Computed values

Calculations on AgHg2BS4 (Pmn21) with r²SCAN+rVV10 yield a formation energy per atom of -0.28 eV/atom. With r2SCAN meta-GGA, we obtain for Ga5Mo2 (P4/mbm, tetragonal) a formation energy per atom of -0.12 eV/atom. With r2SCAN meta-GGA, we obtain for MgSn2O5 (Cmcm) a formation energy per atom of -2.09 eV/atom. With r2SCAN meta-GGA, we obtain for Mg4S6Si (Cc, monoclinic) a formation energy per atom of -1.41 eV/atom. Calculations on Bi2Pd2Sr (P21/m, monoclinic) with r²SCAN+rVV10 yield a formation energy per atom of -0.63 eV/atom. With r2SCAN meta-GGA, we obtain for Fe5AlSi4 (P4/mmm) a formation energy per atom of -0.28 eV/atom. With HSE06+D3, we obtain for BiGa2Se4 (P4/nnc, tetragonal) a formation energy per atom of -0.62 eV/atom. Calculations on Cs2Ag2HfS4 (C222) with r²SCAN+rVV10 yield a formation energy per atom of -1.23 eV/atom. Calculations on Ge2Mn13 (C2/m, monoclinic) with r2SCAN meta-GGA yield a formation energy per atom of -0.04 eV/atom. Calculations on Cu2Rh3Sb (P-62m, hexagonal) with r2SCAN meta-GGA yield a formation energy per atom of -0.11 eV/atom. With r2SCAN meta-GGA, we obtain for Cs4ORb2 (P21/m, monoclinic) a formation energy per atom of -0.48 eV/atom. Calculations on AgAl2CuS4 (I-42m, tetragonal) with r2SCAN meta-GGA yield a formation energy per atom of -0.90 eV/atom. Calculations on WPt2 (Immm) with r2SCAN meta-GGA yield a formation energy per atom of -0.35 eV/atom. With r²SCANh, we obtain for chalcopyrite As2BeSn a formation energy per atom of -0.27 eV/atom. Calculations on Fe2MgO6Pd (R3, rhombohedral) with HSE06 hybrid DFT yield a formation energy per atom of -1.50 eV/atom. Calculations on NiO6Si2Zn (C2/c, monoclinic) with r2SCAN meta-GGA yield a formation energy per atom of -2.37 eV/atom. With r²SCAN+rVV10, we obtain for AuGeTe (P3m1, trigonal) a formation energy per atom of 0.03 eV/atom. With DFT (PBEsol), we obtain for Hf2Mn3Ta (P-3m1, trigonal) a formation energy per atom of -0.14 eV/atom. With HSE06 hybrid DFT, we obtain for BaCd2P2 (P-3m1, trigonal) a formation energy per atom of -0.71 eV/atom. Calculations on CuInS5Zn3 (P1, triclinic) with r2SCAN meta-GGA yield a formation energy per atom of -0.84 eV/atom. Calculations on As2S6Sn (R3, rhombohedral) with r²SCAN+rVV10 yield a formation energy per atom of -0.14 eV/atom. With r²SCAN+rVV10, we obtain for BeCdTe2 (Pna21, orthorhombic) a formation energy per atom of -0.47 eV/atom. Calculations on TlTaSe3 (Pnma) with r²SCAN+rVV10 yield a formation energy per atom of -0.76 eV/atom. With r²SCAN+rVV10, we obtain for Mg2In2S5 (P-3m1) a formation energy per atom of -1.16 eV/atom.